an O vacancy near the interface of HfO2/SiO2 on Si(001) (model 2) (1.1 Å into amorphous HfO2 from interface 3 (the second SiO2/HfO2 interface), site bonded to 2 Hf + 1 Si) was studied in TASK (remark: one site in one model; shallow levels aren't counted; includes a wider rearrangement of the stack; a lower structure may be missing), where its charge state of lowest formation energy with EF at the silicon valence band edge equals 2 e and its stable defect charge at the n-type limit of the Si gap (EF = E_CBM) equals 0.00 e.

an N-decorated O vacancy near the SiO2/Si(001) interface in model 3 (0.3 Å from interface 1 on the Si side) was studied in DFT-r2SCAN (remark: one site in one model; shallow levels aren't counted; includes a wider rearrangement of the stack; its depth differs with its charge), where its charge state of lowest formation energy with EF at the silicon valence band edge equals 1 e and its stable defect charge at the n-type limit of the Si gap (EF = E_CBM) equals -1 e.

Within HISS, interstitial H near the interface of ZrO2/SiO2 on Si(001) (1.4 Angstrom into the amorphous SiO2 layer from interface 2, the first SiO2–ZrO2 interface, bonded to 1 O at charge +1, to 3 Zr at charge -1) (remark: one site in one model; shallow levels aren't counted; its depth differs with its charge) is found to have a charge state of lowest formation energy with EF at the silicon valence band edge of 1 e and a stable defect charge at the n-type limit of the Si gap (EF = E_CBM) of -1 e.